PBEsol at r2SCAN's lattice predicts that substitutional B on the Si site next to substitutional B on the Si site (B_Si–B_Si) in 4H-SiC (space group P6₃mc, No. 186) (4H polytype, charge 0, C1 symmetry, local vibrational mode: the highest of 4, mainly a stretch of C-B) (remark: may lie within the host's longitudinal optical band) has a harmonic wavenumber of 952 1/cm.